| Compound | Case | Method | Remark | Result |
|---|---|---|---|---|
| free pair of neutral rhodium and xenon atoms | lowest state found, head-on (180° c.m. scattering), c.m. energies | scalar-relativistic r2SCAN | not checked against measurements | distance of closest approach (at 1000 eV) 0.720 Å; distance of closest approach (at 3000 eV) 0.520 Å |
| an isolated pair of neutral S and Ar atoms | lowest electronic state found, head-on collision, by centre-of-mass energy | scalar-relativistic r2SCAN | not checked against measurements | distance of closest approach (at 1 eV) 2.313 Å; distance of closest approach (at 3 eV) 1.761 Å; distance of closest approach (at 10 eV) 1.463 Å; distance of closest approach (at 30 eV) 1.220 Å; distance of closest approach (at 100 eV) 0.956 Å; distance of closest approach (at 300 eV) 0.684 Å |
| free pair of neutral sulfur and rhodium atoms | lowest state found, head-on (180° c.m. scattering), c.m. energies | scalar-relativistic r2SCAN | not checked against measurements | distance of closest approach (at 1 eV) 1.595 Å; distance of closest approach (at 3 eV) 1.538 Å; distance of closest approach (at 10 eV) 1.410 Å; distance of closest approach (at 30 eV) 1.228 Å; distance of closest approach (at 100 eV) 0.998 Å; distance of closest approach (at 300 eV) 0.786 Å |
| free pair of neutral neon and manganese atoms | lowest state found, head-on (180° c.m. scattering), c.m. energies | scalar-relativistic CCSD(T) | not checked against measurements | distance of closest approach (at 1 eV) 2.018 Å; distance of closest approach (at 3 eV) 1.659 Å; distance of closest approach (at 10 eV) 1.361 Å; distance of closest approach (at 30 eV) 1.106 Å; distance of closest approach (at 100 eV) 0.821 Å; distance of closest approach (at 300 eV) 0.588 Å |
| free pair of neutral silicon and lanthanum atoms | lowest state found, head-on (180° c.m. scattering), c.m. energies | scalar-relativistic r2SCAN | not checked against measurements | distance of closest approach (at 300 eV) 0.808 Å; distance of closest approach (at 1000 eV) 0.562 Å; distance of closest approach (at 3000 eV) 0.3794 Å |
| free pair of neutral titanium and tungsten atoms | lowest state found, head-on (180° c.m. scattering), c.m. energies | scalar-relativistic CCSD(T) | not checked against measurements; lacks spin-orbit coupling, which matters here | distance of closest approach (at 10 eV) 1.430 Å; distance of closest approach (at 30 eV) 1.263 Å; distance of closest approach (at 100 eV) 1.043 Å |
| free pair of neutral silicon and argon atoms | lowest state found, head-on (180° c.m. scattering), c.m. energies | scalar-relativistic LDA | not checked against measurements | distance of closest approach (at 1 eV) 1.972 Å; distance of closest approach (at 3 eV) 1.751 Å; distance of closest approach (at 10 eV) 1.479 Å; distance of closest approach (at 30 eV) 1.226 Å; distance of closest approach (at 100 eV) 0.935 Å; distance of closest approach (at 300 eV) 0.648 Å |
| free pair of neutral barium and rhenium atoms | lowest state found, head-on (180° c.m. scattering), c.m. energies | scalar-relativistic LDA | not checked against measurements; lacks spin-orbit coupling, which matters here | distance of closest approach (at 1 eV) 1.935 Å; distance of closest approach (at 3 eV) 1.857 Å; distance of closest approach (at 10 eV) 1.701 Å; distance of closest approach (at 30 eV) 1.507 Å; distance of closest approach (at 100 eV) 1.252 Å |